Crystal	Symmetry	Case	Theory	Result
AlN	P63mc	interstitial C at the threading screw (c-type) dislocation, Burgers vector [0001], line along [0001], lowest core structure found, one defect per 10.0 Å of line	DFT-r2SCAN	distance between C and its closest neighboring atom at the core, charge 0 1.31 Å; Löwdin charge on C at the dislocation core in charge state 0 0.06 e; distance from the dislocation core center to the most stable site, q = 0 1.6 Å; Voronoi excess volume, before segregation, of its most favourable core site at charge 0 8.5 %
Nb	Im-3m	interstitial C at the 1/2⟨111⟩ edge dislocation, Burgers vector 1/2⟨111⟩, line along ⟨112⟩, glide plane (110), one defect per 8.0 Å of line	DFT-PBEsol	nearest-neighbor distance of C at the dislocation core 2.12 Å; Löwdin atomic charge of C at the dislocation core -0.66 e; lowest-energy site to core center distance 2.3 Å; ΔV/V (Voronoi) of its most favorable site in the clean core 3.2 %
platinum	Fm$\bar{3}$m	C interstitial at the 60° 1/2⟨110⟩ dislocation, Burgers vector b = 1/2⟨110⟩, ξ = ⟨110⟩, glide on (111), linear defect density of 1 per 8.3 Å	DFT-PBEsol	nearest-neighbor distance of C at the dislocation core 1.93 Å; Löwdin atomic charge of C at the dislocation core -0.58 e; lowest-energy site to core center distance 2.2 Å; ΔV/V (Voronoi) of its most favorable site in the clean core 5.4 %